Simulation summary

When a surface Ru atom (bonded to 9 Ru, and to N of the adsorbate; 1.1 Å below the adsorbate-free surface's top heavy atom) beside the adsorbed product of the step Ti(NMe2)4 → Ti(NMe2)3* + NMe2* on Ru(0001), with a quarter layer of O in hcp hollows (2×2) (coverage 0.99 per nm²) is calculated with r2SCAN+rVV10 (remark: the product may have lower forms), the min. Ru-Ru bond distance is 2.58 Å, the longest Ru–Ru bond is 2.77 Å and the Ru–N bond length to the adsorbate is 2.10 Å.
We ran ωB97M-V//PBE0-D3(BJ) on the gas-phase reaction MgCp2 + NH3 → MgCp(NH2) + CpH (remark: not checked against measurements; the saddle lies below the separated products; the barrier from the reactants' complex may be much higher) and found that its ΔH^‡ at 298 K for one step, referenced to isolated reactants is 80.0 kJ/mol, its ΔG‡ (298 K, 1 bar), one step, relative to separated reactants is 118 kJ/mol, its ΔG‡ (500 K, 1 bar), one step, relative to separated reactants is 144 kJ/mol and its ΔG‡ (700 K, 1 bar), one step, relative to separated reactants is 171 kJ/mol.
We ran r2SCAN-D4//ωB97X-D3(BJ) on dissociative ionization of gas-phase LaFCl$_{2}$ by electron impact to give LaCl$_{2}$⁺ + F + 2e⁻ (remark: not checked against measurements) and found that its thermochemical threshold at 0 K is 12.66 eV.
We ran r2SCAN meta-GGA on Cd-substituted InP (F-43m, 1.56% Cd occupancy on the In site, 3.1×10²⁰ cm⁻³) (neutral dopants in a periodic supercell, undoped r2SCAN+rVV10 lattice parameters) (remark: the same calculation in HSE06 missed its lab check) and found that its spin-orbit correction to the optical mass of the rigid-band host at equal hole concentration is 14 %.
We ran harmonic transition-state theory on RPBE//rev-vdW-DF2 on the Langmuir–Hinshelwood step cyclo[C(CHCH$_{2}$)CHCHCHCH](a) + O(a) → cyclo[C(CHCH)CHCHCHCH](a) + OH(a) over Rh(111) and found that its log10 of the forward rate coefficient in s⁻¹ per surface site at 200 °C, for unit coverages of the reactants is -2.4, its log10 of the forward rate coefficient in s⁻¹ per surface site at 300 °C, for unit coverages of the reactants is 0.3, its log10 of the forward rate coefficient in s⁻¹ per surface site at 400 °C, for unit coverages of the reactants is 2.3 and its log₁₀(k_−1/s⁻¹), reverse step, per site with θ = 1 for each reacting adsorbate, T = 300 °C is 3.2.
We ran ωB97M-V/SMD//B3LYP-D4 with 12 explicit outer waters plus a DLPNO-CCSD(T) correction found without them on [MoO$_{2}$(OH)$_{2}$(H$_{2}$O)](aq) + H$_{3}$PO$_{4}$ ⇌ [MoO$_{2}$(H$_{2}$PO$_{4}$)(OH)(H$_{2}$O)$_{2}$](aq) (ligand, in any protonation state: phosphate) (remark: not checked against measurements, and ωB97M-V/SMD's mean absolute error on binding constants is 1.8 log units) and found that its log K$_{eq}$ at 25 °C is 4.5.
We ran rev-vdW-DF2 on r2SCAN+rVV10 geometries on one Hf atom on free-standing graphene with a 21.8° tilt boundary of pentagons and heptagons (remark: the same calculation in r2SCAN+rVV10 missed its lab check) and found that its E$_{sheet}$ + E$_{free}$ atom − E$_{sheet}$+atom at the most stable site is 2.59 eV, its saddle-point energy for permeation relative to the free atom is 1.65 eV, its energy at the global minimum site vs. adatom on the pristine sheet is -0.97 eV and its transition-state energy for passing through the sheet, relative to an adatom on the pristine sheet is 3.27 eV.
We ran DFT (PBEsol) on the band of the bend of OH bonded to two Al and Hf (the higher in wavenumber of 2 such; 2 modes per cell) at the reacting site before the step O-H* + O-HfCl3* → (O)2HfCl2* + HCl (earlier: HfCl4 binds at O-H and loses Cl as HCl) on hydroxylated α-Al2O3(0001), with 15.3 bridging OH per nm² (1.4 nm² cell) (remark: not checked against measurements) and found that its IR band intensity per simulation cell (electric field along the surface normal) is 100 km/mol.
When a Ni interstitial defect (Ni$_\text{i}$) in orthorhombic germanium selenide is calculated with HSE06 hybrid DFT (remark: a lower state may be missing; this method missed its lab check on levels), the PL band width W(300 K) for hole capture by the 0 state is 0.33 eV.
We ran transition-state theory on HSE06-D3(BJ)//r2SCAN+rVV10 on the reaction O-H* + SiH3(NiPr2) → O-SiH2(NiPr2)* + H2 (first ligand exchange) on OH-terminated α-cristobalite SiO$_{2}$(101) with 4.9 OH nm⁻² as single silanols (calculated in a cell of 1.63 square nanometers) (remark: r2SCAN+rVV10 missed its lab check on barriers) and found that its log10(k/s⁻¹) from the adsorbed state at 100 °C is -8.9, its log10(k/s⁻¹) from the adsorbed state at 200 °C is -4.5, its log10(k/s⁻¹) from the adsorbed state at 300 °C is -1.6 and its log10(k/s⁻¹) from the adsorbed state at 400 °C is 0.4.
We ran ωB97M-V//r2SCAN+rVV10 with a CCSD(T) cluster correction on the etch step (*N)2(*NH)SiF + H2O(g) + H2O(g) → (*N)2SiF(OH)···*NH2 + H2O(g) (H2O adding across the Si-N back bond (to *NH), with a second H2O as the proton's relay) on β-phase Si$_{3}$N$_{4}$(0001) with mixed surface termination, 6.0 NH$_{2}$ plus 6.0 NH per nm² (simulation cell with a 1.50 nm² cross-section parallel to the surface) (remark: r2SCAN+rVV10 missed its lab check on barriers; a lower path may exist) and found that its activation energy from the adsorbed state is 1.86 eV, its transition state energy with respect to the separated reactants is 0.98 eV and its reverse activation barrier relative to the adsorbed products is 0.66 eV.
When BaZnPb [P63/mmc] (r2SCAN structure) is calculated with PBEsol + Boltzmann transport with a constant mean free path (remark: not checked against measurements), the relative resistivity change in a transverse magnetic field (orbital effect, averaged over three axes, B times mean free path of 100 T nm) is 1.8 %, the relative resistivity change in a transverse magnetic field (orbital effect, averaged over three axes, B times mean free path of 1000 T nm) is 79 %, the orbital Δρ$_{∥}$/ρ$_{0}$ averaged over three axes at Bℓ = 100 T·nm is 0.18 % and the orbital Δρ$_{∥}$/ρ$_{0}$ averaged over three axes at Bℓ = 1000 T·nm is 2.7 %.
We ran r2SCAN+rVV10 on one Cr atom on unsupported monolayer hexagonal BN containing a Stone-Wales defect (at the global energy minimum) (remark: the atom heals the defect) and found that its z coordinate relative to the sheet's mid-plane is -2.64 Å, its Bader charge of Cr is 0.10 e, its Hirshfeld magnetic moment of Cr is 5.65 Bohr magnetons, its total magnetization is 6 Bohr magnetons and its nearest-neighbour Cr–N distance is 2.62 Å.
When polar orthorhombic (Pca21) ZrO2 with Lu on 6.25% of the cation sites and Nb on 6.25% of the cation sites (stress-free, one quasi-random Zr28Lu2Nb2O64 cell, uniform polarization reversal through the tetragonal structure) is calculated with r2SCAN+rVV10 (remark: this method missed its lab check; real films switch at far lower fields), the intrinsic coercive field for forward switching, from the steepest slope of the energy path is 9.7 MV/cm and the ideal coercive field from the steepest point of the switching energy profile, backward is 9.7 MV/cm.
We ran B3LYP-D4/C-PCM on the first transition state of Si-O bond breaking in the aqueous etching of SiO$_{2}$ by NH$_{3}$ (modeled with the Si(OSiH$_{3}$)F$_{2}$-OSiH$_{3}$ cluster) (3 further explicit waters, etchant at 1 mol/L, associative path; at this point: Si-N forms) and found that its length of the Si–O bond to the leaving group is 1.598 Å, its abs(ν$_{imag}$) is 49 cm⁻¹, its interatomic distance r(Si-N) for the developing bond is 2.730 Å and its forming bond–leaving group bond angle is 81 °.
When Lu1 Pd2 Si2 [I4/mmm, no. 139] is calculated with r2SCAN + SOC (remark: not checked against measurements), the aa component of the squared intraband plasma frequency, (ħω_p,aa)² is 22.3 eV² and the squared Drude plasma frequency (ħω_p)² along c is 48.4 eV².
We ran DFT (PBEsol) on Ba$_{3}$Ti$_{2}$O$_{7}$ (Ruddlesden-Popper) (film with -2% biaxial strain in the (001) plane, I4/mmm symmetry, ideal Ruddlesden-Popper frame with a ≤ b, single-domain state at constant strain and 0 K) (remark: the same calculation in r2SCAN+rVV10 missed its lab check) and found that its cross-plane relative permittivity ε$_{r}$ from the D–E chord between ±1 MV/cm is 35.9, its field-induced polarization perpendicular to the film at 1 MV/cm is 3.09 μC cm⁻² and its out-of-plane energy storage density at 1 MV/cm is 1.55 J/cm³.
We ran RPBE//rev-vdW-DF2 on CH$_{3}$C* dissociation to CH$_{2}$C* + H* over Si-terminated TiSi(210) (lattice constants b < c < a) (remark: not checked against measurements) and found that its ΔE$_{rxn}$ (species adsorbed separately) is 0.40 eV.
When orthorhombic tungsten hexafluoride is calculated with optB88-vdW//rev-vdW-DF2 (remark: not checked against measurements; has imaginary modes), the formation energy per atom is -2.85 eV per atom. As measured, WF6 (phase not stated) has a formation enthalpy of -2.591 eV/atom (solid, referred to 298 K, above its melting point).
When the gas-phase dissociation AlCl2(Me-amd)⁻ → AlCl(Me-amd) + Cl⁻ (Me-amd: N,N'-dimethylacetamidinato) is calculated with ωB97M-V//ωB97X-D3(BJ) (remark: not checked against measurements; the ion is at best metastable; a dipole-bound anion wouldn't show in this basis), the E$_{diss}$ at 0 K is 1.76 eV.
We ran r2SCAN meta-GGA on an unsupported (111) film with a thickness of 0.44 nm, made of iridium (Ir) [Fm-3m, no. 225] (2 ML, T = 300 K, I ∥ [1-21]) (remark: not checked against measurements) and found that its ballistic-limit G/W is 11.9 G₀/nm, its Sharvin conductance per unit cross section G$_{Sh}$/A is 2.08 ×10¹⁵ S/m², its bulk-normalized ballistic conductance per area is 1.04 and its σ/σ$_{bulk}$ (same constant τ) is 0.726.
We ran LAK on r2SCAN geometries on an O atom (bonded to 3 In; 2.94 Å from the defect) at an O vacancy (charge +2; the missing O was bonded to 2 In, 1 Ga and 1 Zn; nearest metals In at 2.3 Å, In at 2.3 Å, Zn at 2.5 Å, Ga at 2.9 Å and Ga at 3.2 Å) in amorphous InGaZnO4 (remark: such values missed their lab check; a learned potential made the glass) and found that its C_Q(¹⁷O) is 4.76 MHz.
We ran B2GP-PLYP-D3(BJ)//ωB97X-D3(BJ) on the gas-phase dissociative ionization e⁻ + As(tBu) → As⁺ + tBu + 2 e⁻ (remark: not checked against measurements; an atom's spin-orbit lowering may be too small) and found that its thermochemical threshold at 0 K is 11.73 eV.
When In-doped tetragonal (P42/nmc) ZrO$_{2}$ with In on 6.25% of cation sites and compensating vacancies on 1.56% of O sites (epitaxially strained to the (111) plane of the polar phase at 0% biaxial strain, in its own lowest-energy orientation, single Zr$_{30}$In$_{2}$O$_{63}$ SQS) is calculated with r2SCAN+rVV10 (remark: this method missed its lab check), the mean static relative permittivity at constant strain is 47.1, the clamped out-of-plane static dielectric constant, with the fourfold axis tilted about 55° from the normal is 47.3, the lowest principal low-frequency permittivity at constant strain, electronic plus ionic is 19.1, the middle principal static relative permittivity at fixed strain is 58.9 and the highest principal static relative permittivity at constant strain is 63.4.